Cu(111) (clean surface), surface Cu atom (bonded to 9 Cu, and to Si of the adsorbate; level with the adsorbate-free surface's top heavy atom; one of 3 alike) beside reacted SiI4 (split into ISi (on Cu) and 3 × I (on Cu)), coverage = 1.14/nm2 / r2SCAN ΔSCF on r2SCAN+rVV10 geometries (remark: its lab check passed, but had no case like this; other products may be lower) / E<sub>B</sub>(Cu 2p3/2) (E<sub>F</sub> = 0, calibrated to one experimental line) 933.08 eV / ΔBE(Cu 2p3/2) vs. the substrate peak 0.28 eV / Cu 2p3/2 CLS in the initial-state approximation, relative to the substrate peak 0.36 eV / screening component of the substrate-referenced copper 2p3/2 binding-energy shift -0.08 eV